DFT results

the wet-chemical oxidation of silicon by an aqueous HF/H2O2 mixture as modeled at the Si-Si bond of the Si(SiH3)(OH)2-SiH3 cluster (stepwise oxidation by 1 molar preassociated etchant with 3 added explicit waters) was studied in ωB97M-V/SMD//B3LYP-D4 (remark: this method missed its lab check), where its complexation free energy at 25 °C (reactant complex minus separated reactants) equals 16.0 kJ mol⁻¹, its G_rel of the Si–O bond-forming, H-transfer transition state TS1 (25 °C, zero at separated reactants) equals 73.6 kJ mol⁻¹, its Gibbs free energy of the intermediate (adduct) relative to the separated reactants at 25 °C equals 68.0 kJ mol⁻¹, its TS2 free energy at 25 °C referenced to infinitely separated reactants (Si-O bond making, Si-Si and O-O bond breaking, 2 H transfers) equals 89.4 kJ mol⁻¹ and its Gibbs free energy change from the separated reactants to the product complex at 25 °C equals -537.9 kJ mol⁻¹.
Within PBEsol, the interfacial nitrogen interstitial in coincidence-matched tetragonal WSi2(110)/3C-SiC(111) with the SiC slab terminated by Si (1 solute per 0.71 nm², 4:9 surface unit cell match, twist angle 0.2°, SiC strain -1.7% and -2.5%) (remark: the same calculation in r2SCAN missed its lab check; an idealized interface, with no sites tried inside the SiC) is found to have a Rice-Wang change in work of separation per solute atom, solute on the WSi2 fracture surface (negative if embrittling) of -0.57 eV.
Ru(CH3C(O)CHC(CH2)O) adsorbed on Ru(10-11) was studied in rev-vdW-DF2, where its intramolecular Ru–O bond length of the adsorbed species equals 1.97 Å.
isolated Ta atom on substrate-free 1H-WSe2 single layer with two side-by-side through-thickness Se divacancies (landing site, 77 atoms in the sheet supercell) was studied in r2SCAN+rVV10, where its top filled electronic level, measured from the vacuum level on the side where the atom sits equals -4.75 eV and its lowest unoccupied eigenvalue aligned to the electrostatic vacuum potential on the atom's side equals -4.27 eV.
Within DD-PBE0 on HSE06 geometries, the point defect Ni_i in GaN (gallium nitride) (charge +1, spin 1/2, about Cs symmetry, nucleus: Ni with 3 N at 1.92 to 1.98 Å and 6 Ga at 2.31 to 2.46 Å, part of the defect and with the most spin) (remark: transition-metal guests' couplings missed their lab check; much of the isotropic part may be the PAW potential's error; the orbital term is left out, and may be large) is found to have an isotropic component of the nickel-61 hyperfine tensor of 62.4 MHz.
Within HSE06 ΔSCF on r2SCAN+rVV10 geometries, a C atom (in CH3Al; bonded to 3 H and Al) of reacted AlMe3 (split into CH3Al (on O) and 2 × CH3 (on Al)) on clean α-Al2O3(0001) surface (θ = 0.73 nm⁻²) (remark: not checked against measurements; other products may be lower) is found to have a C 1s core-electron binding energy shift (ΔCEBE) relative to C attached to 3 H and Al in an isolated Al(CH3)3 molecule of -1.31 eV.
the gas-phase dissociation CuCp(py)⁻ → Cu(py) + Cp⁻ (py: pyridine) was studied in ωB97M-V//ωB97X-D3(BJ) (remark: not checked against measurements), where its reaction energy for dissociation at 0 K equals 2.05 eV.
The point defect Cu_i in α-quartz silica [P3_221] (spin state with total moment 1 μB for defect charge +2 and 0 μB for defect charge +1, metastable form of the defect at charge +1) was studied in HSE06 (remark: such values missed their lab check), where its PL FWHM (0 K, electron capture, initial charge +2) equals 0.59 eV.
Within r2SCAN+rVV10, SnI4/Cu(111), clean surface (coverage 1.14 per nm², reacted: split into SnI2 (on Cu) and 2 × I (on Cu), 2 I-Sn bonds opened) is found to have a QTAIM net charge on the adsorbate's original atoms of -0.74 e and an adsorption-induced work function change of -0.45 eV.
wurtzite-structure Al0.75Sc0.25N with 8.33% of its cation sites occupied by Y ((0001) thin film under +2% biaxial strain, one quasirandom Al32Sc12Y4N48 supercell) was studied in HSE06 on r2SCAN+rVV10 geometries (remark: this method missed its lab check), where its calculated bandgap (counting any defect levels) equals 4.1 eV.
Within HSE06 on r2SCAN+rVV10 geometries, tetragonal Hf0.5Zr0.5O2:Ti (P42/nmc, Ti at 12.5% of cations) (film constrained in plane to the (001) net of the polar phase, biaxially strained by +2%, own lowest-energy orientation, alloy modeled by one Hf14Zr14Ti4O64 SQS) (remark: not checked against measurements; the tetragonal cell is distorted, and is tetragonal only on average) is found to have a calculated bandgap (counting any defect levels) of 5.0 eV.
Within RPBE//rev-vdW-DF2, surface-bound CH3CCH on aluminum-terminated Al3Ti(110) (remark: the same calculation in rev-vdW-DF2 missed its lab check) is found to have a ΔE_ads (negative for stable adsorption) of -1.09 eV and a formation energy relative to CH4(g) and H2(g) of 3.88 eV.
Within PBEsol (partly with r2SCAN force constants) + T-matrix and Boltzmann transport, the point defect Be_Si in β-silicon nitride (charge state -2, free-carrier scattering neglected, defect concentration 1 × 10²⁰ cm⁻³) (remark: the same calculation in r2SCAN missed its lab check on dopants that give free carriers; the change in the bonds probably reaches beyond the atoms calculated; this method makes the pure crystal's conductivity far too high) is found to have an average inverse relaxation time for phonon-defect scattering at 2 THz (mass term only) of 0.068 ns⁻¹, an average inverse relaxation time for phonon-defect scattering at 3 THz (mass term only) of 0.40 ns⁻¹, an average inverse relaxation time for phonon-defect scattering at 4 THz (mass term only) of 0.92 ns⁻¹, an average inverse relaxation time for phonon-defect scattering at 6 THz (mass term only) of 5.4 ns⁻¹, an average inverse relaxation time for phonon-defect scattering at 8 THz (mass term only) of 18 ns⁻¹ and an average inverse relaxation time for phonon-defect scattering at 12 THz (mass term only) of 29 ns⁻¹.
Within PBE0-D3(BJ)//ωB97X-D3(BJ), the gas-phase dissociative electron attachment e⁻ + EtCpH → C6H7⁻ (SMILES [CH2]C1=CC=CC1) + CH3 (parent molecule: 1-ethylcyclopentadiene) (remark: not checked against measurements) is found to have a 0 K thermochemical threshold energy of 2.34 eV.
the gas-phase oxidative addition MoCp2 + SiH2Cl2 → MoH(SiHCl2)Cp2 was studied in transition-state theory with Eckart tunneling on PW6B95-D3(BJ)//ωB97X-D3(BJ) (remark: the same calculation in ωB97M-V missed its lab check on rates; needs a change of spin, so may be far slower; may be far slower at low pressure), where its log10 k (k in cm³ molecule⁻¹ s⁻¹, 100 °C, triplet path, high-pressure limit) equals -14.9, its log10 k (k in cm³ molecule⁻¹ s⁻¹, 200 °C, triplet path, high-pressure limit) equals -14.9, its log10 k (k in cm³ molecule⁻¹ s⁻¹, 300 °C, triplet path, high-pressure limit) equals -14.9 and its log10 k (k in cm³ molecule⁻¹ s⁻¹, 400 °C, triplet path, high-pressure limit) equals -14.9.
The point defect Sn_Mo in 2H-molybdenum diselenide was studied in r2SCAN+rVV10 with HSE06 band edges (remark: such peaks were too low in GaN), where its photoluminescence peak energy for radiative recombination of a conduction-band electron with the defect in charge state 0 equals 0.80 eV.